Task: estimate the PBEsol on HSE06 geometries result for Nb on Hf's site next to Si on Hf's site in monoclinic HfO2 [P21/c] (charge -2, spin 1/2, about C1 symmetry, nucleus: Hf with 7 O at 2.04 to 2.23 Å, 5.21 Å from the atom with the most spin) (remark: may be spin-contaminated).
Answer: net unpaired spin inside the atomic Voronoi polyhedron -0.010 electrons